ScAg16Y15Se32 (space group P1, no. 1), (1-11) surface plane by r²SCAN -> surface energy per unit area 0.6 J m⁻²
Al4InCuS8 (space group F-43m, no. 216), (100) surface plane by r²SCAN -> surface energy per unit area 0.4 J m⁻²
Ga4Au4Ba3 (space group Immm, no. 71), (105) surface plane by r²SCAN -> surface energy per unit area 0.7 J m⁻²
Pd3InGa2 (space group P6/mmm), (10-10) surface by r²SCAN -> surface energy per unit area 1.1 J m⁻²